Calculated properties

Within r2SCAN on HSE06 geometries, Ni_Sn in rutile tin dioxide (space group P4_2/mnm) (charge -1, spin 3/2, about D2h symmetry, nucleus: Ni with 6 O at 2.00 to 2.03 Å, part of the defect and with the most spin) (remark: transition-metal guests' couplings missed their lab check; the ground state is unsure; much of the isotropic part may be the PAW potential's error; the orbital term is left out, and may be large) is found to have an A_iso(⁶¹Ni) of 61.3 MHz.
Ni_Si in zinc blende SiGe (space group F-43m) (an ordered alloy, charge +1, spin 1/2, about C3v symmetry, nucleus: Ni with 4 Ge at 2.31 to 2.35 Å, part of the defect and with the most spin) was studied in DD-PBE0 on HSE06 geometries (remark: transition-metal guests' couplings missed their lab check; sensitive to the k-mesh; much of the isotropic part may be the PAW potential's error; rough, as it's sensitive to the k-mesh; the orbital term is left out, and may be large), where its A_iso(⁶¹Ni) equals 13.7 MHz.